{"compound": "ordered HgS0.2Se0.2Te0.6", "space_group": "No. 160", "method": "DFT (r2SCAN)", "energy of formation [eV/atom]": -0.2}
{"compound": "CaY2AlO", "space_group": "No. 123", "method": "LAK", "energy of formation [eV/atom]": -1.5}